First-principles data

| compound | space group | system | theory | remark | result |
|---|---|---|---|---|---|
| ordered In0.75Al0.25As | Amm2, orthorhombic | - | r2SCAN | - | volume 27.0 Å³ per atom |
| Si | Ia-3, cubic | - | SCC-DFTB (tight binding) | - | lowest optical phonon at the zone centre (negative if imaginary) 170.7 cm⁻¹ |
| In2Ga2PAs3 | Pmm2 | - | PBEsol | - | lowest optical phonon at the zone centre (negative if imaginary) 50.06 cm⁻¹ |
| ordered Mg0.25Hg0.25Zn0.5Te0.5Se0.5 | C2, monoclinic | - | r2SCAN+D4 | - | mean electron mass 0.12 electron masses |
| Al2Ga2PAs2Sb | P1 | - | WC | - | volume 23.7 Å³ per atom |
| ordered Mg2Ge0.5Sn0.5 | R-3m, rhombohedral | - | LDA | - | elastic constant C44 36.63 GPa; Poisson's ratio (Hill average) 0.228; longitudinal speed of sound in a polycrystal 5.225 km/s; transverse speed of sound in a polycrystal 3.100 km/s; elastic Debye temperature 361.2 K |
| HRhS2 | Pmn2_1, orthorhombic | - | rVV10 | - | lowest optical phonon at the zone centre (negative if imaginary) 95.18 cm⁻¹ |
| Nb2TaTi | Fm-3m, cubic | - | LDA | - | elastic constant C44 19.74 GPa; Poisson's ratio (Hill average) 0.429; longitudinal speed of sound in a polycrystal 4.541 km/s; transverse speed of sound in a polycrystal 1.601 km/s; elastic Debye temperature 211.8 K |
| Al2AsIn4PSb4 | C2, monoclinic | at 1 GPa | PBEsol | - | lowest optical phonon at the zone centre (negative if imaginary) 34.32 cm⁻¹ |
| Mg6Cu2Pd | P-3m1 | - | HSE06 | doubtful: it includes the strain energy of another functional's geometry | energy of formation -0.21 eV per atom |
| InSe2Ta | P-6m2, hexagonal | - | PBEsol | - | volume 23.0 Å³ per atom |
| Ga2NP | R3m, rhombohedral | (0001) plane strained biaxially by +1.5% | HSE06 | - | energy relative to the unstrained cell 6.493 meV/atom; mean in-plane stress, positive in tension 3.798 GPa |
| N2TiWZr | Cc, monoclinic | - | r2SCAN | - | density of states within about 0.2 eV of the Fermi level 0.280 states/eV per atom |
| AuInS2 | R-3m, rhombohedral | - | WC | - | energy of formation -0.35 eV per atom |
| Cu4ZnZr | F-43m, cubic | - | OFR2 | - | energy of formation -0.17 eV per atom |
| Cl2F2PbRb2 | I4/mmm, tetragonal | fixed Cs2PbF2Cl2 cell | AM05 | - | computed smallest direct gap 3.541 eV |